DFT results

HISS run on an O vacancy with added 2 H near the interface of amorphous La2O3 on amorphous SiO2, 1.8 Å into the amorphous La2O3 from interface 1 (remark: one site in one model; includes a wider rearrangement of the stack; the same calculation in HSE06 missed its lab check) finished: defect level (+2/0) above EV of a-La₂O₃ = 3.86 eV
HISS run on hydrogen interstitial close to the amorphous La₂O₃/amorphous HfO₂ interface, 5.3 Å into the amorphous La2O3 from interface 2, bonded to 1 La + 1 O at charge +1, bonded to 3 La at charge -1 (remark: one site in one model; a metastable level in HSE06; includes a wider rearrangement of the stack; the H stays a proton, with its electrons on the stack's own atoms; the same calculation in HSE06 missed its lab check) finished: defect level (+1/0) above EV of a-La₂O₃ = 4.44 eV, defect level (0/-1) above EV of a-La₂O₃ = 2.39 eV